Computed values

Formula & Space group & Case & Method & Remark & Result \\
\hline
Ta$_{2}$NiBr$_{12}$ & P$\bar{1}$ & - & DFT-r2SCAN & - & m$_{h}$* (harmonic average over directions) 0.810 m₀; highest spin magnetic moment among all atomic sites 1.532 Bohr magnetons \\
Sb2SeO6 & Ccce & - & DFT-PBEsol & doubtful & m$_{h}$* (harmonic average over directions) 1.482 m₀ \\
CaTaNO2 & P4/mmm & - & LDA (VWN) & - & m$_{h}$* (harmonic average over directions) 0.265 m₀ \\
Ar & Fm$\bar{3}$m & pressure: 4.5 GPa & DFT (LDA) & - & m$_{h}$* (harmonic average over directions) 1.552 m₀ \\
PbSrTi2O6 & P4/mmm & at 6 GPa & DFT-PBEsol & doubtful & m$_{h}$* (harmonic average over directions) 1.351 m₀ \\
BeCd$_{3}$Te$_{4}$ & R3m & - & DFT-PBEsol & - & m$_{h}$* (harmonic average over directions) 0.196 m₀ \\
Al$_{3}$Cu$_{3}$SiSe$_{8}$ & P$\bar{4}$ & - & MGGAC & doubtful & m$_{h}$* (harmonic average over directions) 1.161 m₀ \\
Cd$_{4}$Zn$_{2}$Se$_{3}$Te$_{3}$ & Cm & - & DFT-r2SCAN & - & m$_{h}$* (harmonic average over directions) 0.222 m₀ \\
Ag$_{2}$BeGeTe$_{3}$S & P1 & - & rMGGAC & - & m$_{h}$* (harmonic average over directions) 0.329 m₀; median optical transition energy E$_{med}$ 4.773 eV \\
COS & R3m & -1% biaxial strain in the (10-10) plane & rev-vdW-DF2 & doubtful & m$_{h}$* (harmonic average over directions) 3.646 m₀ \\
HCl & Pnma & pressure: 1.5 GPa & r2SCAN+D3(BJ) & - & m$_{h}$* (harmonic average over directions) 1.265 m₀ \\
Cu$_{2}$InLaCa$_{2}$Se$_{6}$ & Pm & - & DFT-r2SCAN & doubtful & m$_{h}$* (harmonic average over directions) 1.090 m₀ \\